Simulation summary

Crystal, System, Method, Remark, Energy of the final configuration relative to an isolated uncharged passivated centre and one HF molecule in vacuum [eV]
"a Si dangling bond (backed by one Ge, one O and one Si) near the interface of SiO2 on Si0.5Ge0.5(001) strained to Si", "0.7 Å into the Si0.5Ge0.5 from interface 2, total charge 0, reaction: Si-H + HF → Si-F + H2", r2SCAN+rVV10, one path at one site in one model; the products have a lower arrangement; not checked against measurements, -0.62